{"formula": "amorphous InGaZnO4 of low density (4.75 g/cm³)", "case": "O atom (bonded to 2 In and 1 Ga; 3.04 Å from the defect) at an O vacancy (charge 0; the missing O was bonded to 1 In, 1 Ga and 1 Zn; nearest metals Ga at 1.5 Å, In at 1.9 Å, Zn at 2.2 Å, Ga at 3.3 Å and Ga at 3.4 Å)", "xc": "HSE06 on r2SCAN geometries", "remark": "such values missed their lab check; a learned potential made the glass", "C_Q(¹⁷O) [MHz]": 5.98}